According to HSE06, F on O's site next to a vacancy of Ga in β-Ga2O3 in C2/m (on the Ga site with 4 O neighbours at a mean 1.84 Å and the O site with 3 Ga neighbours at a mean 1.91 Å, net spin 1 μB at charge -1 and 0 μB at charge -2, in a metastable form at charge -1) (remark: such values missed their lab check) has a relaxation energy in charge state -1, from the equilibrium geometry of charge state -2 of 1.08 eV, an electron–phonon coupling strength (Huang–Rhys factor) in charge state -1, from the geometry of charge state -2 of 26, an effective phonon energy at charge -1, -1/-2 configuration coordinate of 35 meV, a relaxation energy in charge state -2, from the equilibrium geometry of charge state -1 of 1.35 eV, an electron–phonon coupling strength (Huang–Rhys factor) in charge state -2, from the geometry of charge state -1 of 30 and an effective phonon energy at charge -2, -1/-2 configuration coordinate of 40 meV.
At the DD-r2SCAN level, interstitial N in 3C-SiC in F-43m (net spin 1 μB at charge +2 and 0 μB at charge +1) (remark: the spin is unsure; a lower electronic state was found; such values missed their lab check) shows a relaxation energy in charge state +2, from the equilibrium geometry of charge state +1 of 0.49 eV, an electron–phonon coupling strength (Huang–Rhys factor) in charge state +2, from the geometry of charge state +1 of 7.1, an effective phonon energy at charge +2, +2/+1 configuration coordinate of 63 meV, a relaxation energy in charge state +1, from the equilibrium geometry of charge state +2 of 0.54 eV, an electron–phonon coupling strength (Huang–Rhys factor) in charge state +1, from the geometry of charge state +2 of 7.3 and an effective phonon energy at charge +1, +2/+1 configuration coordinate of 68 meV.
At the r2SCAN level, Sc_Ga–Li_Ga in wurtzite GaN (spin-polarized, total moment 2 μB at charge state 0 and 1 μB at charge state -1) (remark: the spin is unsure; from an extrapolated curve; such values missed their lab check) shows a relaxation energy in charge state 0, from the equilibrium geometry of charge state -1 of 0.24 eV and an electron–phonon coupling strength (Huang–Rhys factor) in charge state 0, from the geometry of charge state -1 of 5.5.
According to r2SCAN, C on O's site next to Sn on Hf's site in monoclinic HfO2 in P21/c (on the O site with 4 Hf neighbours at a mean 2.20 Å, net spin 2 μB at charge 0 and 1 μB at charge -1, in a metastable form at charge 0) (remark: one charge is never the lowest (negative U); such values missed their lab check) has a relaxation energy in charge state 0, from the equilibrium geometry of charge state -1 of 0.90 eV, an electron–phonon coupling strength (Huang–Rhys factor) in charge state 0, from the geometry of charge state -1 of 25, an effective phonon energy at charge 0, 0/-1 configuration coordinate of 29 meV, a relaxation energy in charge state -1, from the equilibrium geometry of charge state 0 of 0.94 eV, an electron–phonon coupling strength (Huang–Rhys factor) in charge state -1, from the geometry of charge state 0 of 25 and an effective phonon energy at charge -1, 0/-1 configuration coordinate of 30 meV.
According to HSE06, P_Al in wurtzite AlN in P63mc (spin-polarized, total moment 0 μB at charge state +2 and 1 μB at charge state +1) (remark: one charge is never the lowest (negative U); from an extrapolated curve; such values missed their lab check) has a relaxation energy in charge state +1, from the equilibrium geometry of charge state +2 of 1.53 eV and an electron–phonon coupling strength (Huang–Rhys factor) in charge state +1, from the geometry of charge state +2 of 25.
According to HISS, Zn_Si–Zn_Si in Si-I (spin-polarized, total moment 2 μB at charge state 0 and 1 μB at charge state -1) (remark: the spin is unsure; such values missed their lab check) has a relaxation energy in charge state 0, from the equilibrium geometry of charge state -1 of 0.07 eV, an electron–phonon coupling strength (Huang–Rhys factor) in charge state 0, from the geometry of charge state -1 of 3.3, an effective phonon energy at charge 0, 0/-1 configuration coordinate of 21 meV, a relaxation energy in charge state -1, from the equilibrium geometry of charge state 0 of 0.08 eV, an electron–phonon coupling strength (Huang–Rhys factor) in charge state -1, from the geometry of charge state 0 of 3.5 and an effective phonon energy at charge -1, 0/-1 configuration coordinate of 23 meV.
At the HSE06 level, Co_La in A-La2O3 (total spin moment of 3 μB in the -1 charge state and 2 μB in the -2 charge state, with a metastable structure in the -2 charge state) (remark: it has rearranged away from the named sites; such values missed their lab check) shows a relaxation energy in charge state -1, from the equilibrium geometry of charge state -2 of 1.65 eV.
According to HSE06, Tc on Al's site in α-Al2O3 in R-3c (net spin 2 μB at charge +2 and 3 μB at charge +1) (remark: such values missed their lab check) has a relaxation energy in charge state +2, from the equilibrium geometry of charge state +1 of 1.05 eV, an electron–phonon coupling strength (Huang–Rhys factor) in charge state +2, from the geometry of charge state +1 of 13, an effective phonon energy at charge +2, +2/+1 configuration coordinate of 72 meV, a relaxation energy in charge state +1, from the equilibrium geometry of charge state +2 of 1.18 eV, an electron–phonon coupling strength (Huang–Rhys factor) in charge state +1, from the geometry of charge state +2 of 14 and an effective phonon energy at charge +1, +2/+1 configuration coordinate of 76 meV.
At the HSE06 level, Ti_Si–C_Si in beta-Si3N4 (total spin moment of 0 μB in the 0 charge state and 1 μB in the -1 charge state, with a metastable structure in the 0 charge state) (remark: such values missed their lab check) shows a relaxation energy in charge state 0, from the equilibrium geometry of charge state -1 of 0.70 eV, an electron–phonon coupling strength (Huang–Rhys factor) in charge state 0, from the geometry of charge state -1 of 8.8, an effective phonon energy at charge 0, 0/-1 configuration coordinate of 68 meV, a relaxation energy in charge state -1, from the equilibrium geometry of charge state 0 of 0.71 eV, an electron–phonon coupling strength (Huang–Rhys factor) in charge state -1, from the geometry of charge state 0 of 9.1 and an effective phonon energy at charge -1, 0/-1 configuration coordinate of 67 meV.
According to HSE06, Va_C–Mg_C in cubic diamond (C) (spin-polarized, total moment 1 μB at charge state +1 and 0 μB at charge state 0) (remark: the spin is unsure; may be a broken-symmetry spin state; such values missed their lab check) has a relaxation energy in charge state +1, from the equilibrium geometry of charge state 0 of 0.12 eV, an electron–phonon coupling strength (Huang–Rhys factor) in charge state +1, from the geometry of charge state 0 of 1.4, an effective phonon energy at charge +1, +1/0 configuration coordinate of 88 meV, a relaxation energy in charge state 0, from the equilibrium geometry of charge state +1 of 0.13 eV, an electron–phonon coupling strength (Huang–Rhys factor) in charge state 0, from the geometry of charge state +1 of 1.4 and an effective phonon energy at charge 0, +1/0 configuration coordinate of 91 meV.
According to r2SCAN, B_i in alpha-quartz SiO2 in P3221 (total spin moment of 0 μB in the +1 charge state and 1 μB in the 0 charge state, with a metastable structure in the +1 charge state) (remark: one charge is never the lowest (negative U); such values missed their lab check) has a relaxation energy in charge state +1, from the equilibrium geometry of charge state 0 of 1.50 eV, an electron–phonon coupling strength (Huang–Rhys factor) in charge state +1, from the geometry of charge state 0 of 53, an effective phonon energy at charge +1, +1/0 configuration coordinate of 23 meV, a relaxation energy in charge state 0, from the equilibrium geometry of charge state +1 of 1.69 eV, an electron–phonon coupling strength (Huang–Rhys factor) in charge state 0, from the geometry of charge state +1 of 54 and an effective phonon energy at charge 0, +1/0 configuration coordinate of 27 meV.